DFT results

Task: estimate the PBEsol result for a neutral V_{Se} center (site 4 of 5) in a sheet of Sn₄TiS₅Se₅ (30-atom cell, from the pure elements) (remark: doubtful: it relaxed to a cell whose proportions differ from the given one's by over 8%).
Answer: formation enthalpy 1.2 eV

Task: estimate the r2SCAN result for PtCoNi₆ [P-6m2].
Answer: N(E) within ~0.4 eV of E_F 1.297 states/eV per atom, spin polarization near the Fermi level -76.44 %, Hill shear modulus 54.47 GPa, Hill-averaged Young's modulus 150.9 GPa, largest on-site spin moment 2.097 Bohr magnetons and formation energy referenced to the P63/mmc phases of Ni₃Pt and Ni₃Co 27.52 meV/atom

Task: estimate the r2SCAN+rVV10 result for a Pb_{Y} center in orthorhombic YLaO₃ (1 in 8).
Answer: substitution energy 7.8 eV

Task: estimate the evGW0@r2SCAN result for LiB₆C [Amm2].
Answer: calculated VBM–CBM gap 2.6 eV

Task: estimate the rVV10 result for a neutral V_{Ti} center in TiTe₂ [R-3m] (36-atom cell, Ti-rich) (remark: doubtful: it relaxed to a cell whose proportions differ from the given one's by over 8%).
Answer: formation enthalpy 3.2 eV

Q: What does r2SCAN give for TiBi₂CaO₆ [R3]?
A: The calculated largest energy gap near the Fermi level is 3.281 eV and the calculated gap between the highest occupied and lowest unoccupied levels is 3.281 eV.

Q: What does LDA give for ordered GeMgSe₁.₅Te₀.₅ [Cm]?
A: The calculated VBM–CBM gap is 0.6 eV.

Q: What does HSE06 give for the (100) facet of MoVTa [P4/nmm] (7.8 Å film)?
A: The calculated VBM–CBM gap is 0.0 eV.

Q: What does r2SCAN give for PbSn₂P₂Se₆ [P-3]?
A: The heat of formation is -0.3 eV atom⁻¹.

Task: estimate the HSE06 result for a film with its surfaces parallel to the (111) planes of GaMg₃ (about 12 Å thick, with In for the outermost Ga).
Answer: vacuum work function 3.8 eV

Task: estimate the WC result for a Ce_{Ti} center in NiAs-type TiS (1 in 18).
Answer: N(E) within ~0.4 eV of E_F 0.753 states/eV per atom

Task: estimate the MS-PBEl result for the (100) surface of BaNiGe [Pnma] (11.7 Å film).
Answer: vacuum work function 2.5 eV

Task: estimate the PBEsol result for a Ga_{Zn} center (12-fold site) in Zn₃Hf₃N [Fd-3m] (1 in 12).
Answer: N(E) within ~0.4 eV of E_F 0.571 states/eV per atom

Q: What does r2SCAN+D3(BJ) give for ordered GaSe₀.₂₅S₀.₇₅ [Cm]?
A: The cell volume per atom is 22 Å^3/atom.

Q: What does HSE06 give for a Te_{S} center in cubic ZnS (1 in 16) (remark: doubtful: it includes the strain energy of another functional's geometry)?
A: The substitution energy is 1.1 eV.

Q: What does HSE06 give for the (010) facet of InAgSTe [Cc] (4.3 Å film)?
A: The calculated VBM–CBM gap is 2.7 eV.

Task: estimate the PET-MAD-S 1.6 (machine-learned potential) result for Rh12Ti3Al [Fmm2].
Answer: heat of formation -0.6 eV atom⁻¹

Q: What does r2SCAN give for F substituting for O (3-fold site) in CsOsNO3 [Pnma] (1 in 12)?
A: The total magnetization of the cell is 1 Bohr magnetons.

Task: estimate the SOGGA11 result for a neutral V_{In} center (site 1 of 4) in Ga₃In₄P₇ [Cm] (42-atom cell).
Answer: calculated gap between the highest occupied and lowest unoccupied levels 0.000 eV

Q: What does r2SCAN+rVV10 give for Ru₆TaTi₅ [Immm] (remark: doubtful: the average over energy may be far from the value at the Fermi level itself, and can even change the other way)?
A: The N(E) within ~0.4 eV of E_F is 0.374 states/eV per atom.

Q: What does r2SCAN give for a neutral La_{Cu} center (4-fold site) in Cu₄La₂CaSi₄ [Immm] (33-atom cell)?
A: The N(E) within ~0.4 eV of E_F is 0.443 states/eV per atom.

Task: estimate the r2SCAN result for TiZr₂N [P6₃/mmc].
Answer: lattice constant a 3.203 Å, c-axis length 15.13 Å, density ρ 6.036 g/cm³, mean nearest-neighbour distance 2.475 Å and shortest nearest-neighbor distance 2.275 Å

Task: estimate the EAM (force field) result for Al₅Ag [P-3m1].
Answer: cell volume per atom 17 Å^3/atom

When undoped GaAs (F-43m) is measured, the band gap is 1.43 eV (bulk).
Task: estimate the r2SCAN50 result for a N_{As} center in SC16 GaAs (1 in 16).
Answer: calculated largest energy gap near the Fermi level 1.742 eV and calculated gap between the highest occupied and lowest unoccupied levels 1.742 eV